Q: What does the study of adsorption in HSE06 (starting from r2SCAN's structures) give for AgBi2TaO4(TeO3)2(110) [P-1, #2] (slab: large)?
A: The CO adsorption energy (HSE06) is -0.30 eV.

Task: estimate the the study of adsorption in HSE06 (starting from r2SCAN+rVV10's structures) result for PdSiSe3(001) [Pnnm, #58] (slab: large).
Answer: CO adsorption energy (HSE06) -0.57 eV